First-principles data

RPBE//r2SCAN+rVV10 predicts that the reaction Mg* + 2 Cl* + TMEDA(g) → Mg vacancy + MgCl2(TMEDA)(g) (TMEDA = tetramethylethylenediamine) at a top Mg atom (originally bonded to 5 Cl) on MgCl<sub>2</sub>(10-14) surface (surface area of 1.56 nm² per cell) (remark: not checked against measurements) has an overall reaction energy, normalised to the number of atoms removed of 0.32 eV.

RPBE//r2SCAN+rVV10 predicts that the etch reaction ZrF4(s) + 2 Hdmae(g) → ZrF2(dmae)2(g) + 2 HF(g) (dmae = 2-dimethylaminoethoxide) of bulk ZrF<sub>4</sub> crystal [C2/c] (remark: only r2SCAN+rVV10 has a lab check's verdict) has an overall reaction energy, normalised to the number of atoms removed of 1.13 eV.

rev-vdW-DF2//r2SCAN+rVV10 gives the etch reaction ZnF2(s) + 2 HCOOH(g) → Zn(HCOO)2(g) + 2 HF(g) of bulk ZnF2 [P42/mnm] (remark: only r2SCAN+rVV10 has a lab check's verdict) an overall reaction energy, normalised to the number of atoms removed of 1.83 eV.

RPBE//r2SCAN+rVV10 predicts that the etch reaction ZnO(s) + 2 Hacac(g) → Zn(acac)2(g) + H2O(g) of bulk ZnO crystal [P63mc] (remark: only r2SCAN+rVV10 has a lab check's verdict) has an overall reaction energy, normalised to the number of atoms removed of -0.16 eV.

rev-vdW-DF2//r2SCAN+rVV10 gives the reaction Hf* + 4 F* + 2 SiCl4(g) → Hf vacancy + HfF2Cl2(g) + 2 SiFCl3(g) at a top Hf atom (originally bonded to 6 F) on amorphous HfOF2 (1.39 nm² cell) (remark: r2SCAN+rVV10 missed its lab check on which materials etch; one site of one small amorphous model) an overall reaction energy, normalised to the number of atoms removed of 1.71 eV.

ωB97M-V//r2SCAN+rVV10 gives the reaction Zr* + 4 F* + 2 Hacac(g) → Zr vacancy + ZrF2(acac)2(g) + 2 HF(g) at a top Zr atom (originally bonded to 6 F) on (100)-oriented β-ZrF<sub>4</sub> surface (surface area of 1.54 nm² per cell) (remark: r2SCAN+rVV10 missed its lab check on which materials etch) an overall reaction energy, normalised to the number of atoms removed of 2.89 eV.

ωB97M-V//r2SCAN+rVV10 predicts that the reaction Sn* + 4 F* + HI(g) → Sn vacancy + SnF3I(g) + HF(g) at a top Sn atom (originally bonded to 6 F) on SnF<sub>4</sub>(001) surface (surface area of 1.65 nm² per cell) (remark: r2SCAN+rVV10 missed its lab check on which materials etch) has an overall reaction energy, normalised to the number of atoms removed of 3.54 eV.

rev-vdW-DF2//r2SCAN+rVV10 gives the etch reaction 1/2 Ga2O3(s) + 3 CH3OH(g) → Ga(OCH3)3(g) + 1.5 H2O(g) of bulk Ga<sub>2</sub>O<sub>3</sub> crystal [C2/m] (remark: only r2SCAN+rVV10 has a lab check's verdict) an overall reaction energy, normalised to the number of atoms removed of 1.65 eV.

r2SCAN+rVV10 gives the etch reaction HfF4(s) + Hacnac(g) → HfF3(acnac)(g) + HF(g) (acnac = 4-iminopent-2-en-2-olate) of bulk HfF<sub>4</sub> crystal [C2/c] an overall reaction energy, normalised to the number of atoms removed of 2.47 eV.

ωB97M-V//r2SCAN+rVV10 gives the reaction Hf* + 4 F* + 3 HCOOH(g) → Hf vacancy + HfF(HCOO)3(g) + 3 HF(g) at a top Hf atom (originally bonded to already come out onto the surface, 6.3 Å from its site, and has 6 F) on fluorinated m-HfO<sub>2</sub>(-111), F areal density 18.3 × 10¹⁴ cm⁻² (rebuilt surface, 1.31 nm² simulation cell) (remark: r2SCAN+rVV10 missed its lab check on which materials etch; the surface has many rebuilt forms, and lower ones may exist; the surface is metastable, as it has a lower form) an overall reaction energy, normalised to the number of atoms removed of 3.24 eV.

HSE06-D3(BJ)//r2SCAN+rVV10 predicts that the reaction Sr* + 2 F* + 2 CH4(g) → Sr vacancy + Sr(CH3)2(g) + 2 HF(g) at a top Sr atom (originally bonded to 7 F) on SrF<sub>2</sub>(111) surface (surface area of 1.29 nm² per cell) (remark: r2SCAN+rVV10 missed its lab check on which materials etch) has an overall reaction energy, normalised to the number of atoms removed of 12.05 eV.

HSE06-D3(BJ)//r2SCAN+rVV10 gives the reaction La* + 3 F* + 3 HI(g) → La vacancy + LaI3(g) + 3 HF(g) at a top La atom (originally bonded to 9 F) on LaF<sub>3</sub>(0001) surface (surface area of 1.33 nm² per cell) (remark: r2SCAN+rVV10 missed its lab check on which materials etch) an overall reaction energy, normalised to the number of atoms removed of 5.78 eV.